DFT-r2SCAN run on LaMnCuGe2 (space group I-4m2), (1 1 6)-oriented surface finished: electron work function = 3.59 eV
DFT-r2SCAN run on Ti4MnGaAl2 (space group Pmmm), (2 0 1)-oriented surface finished: electron work function = 4.40 eV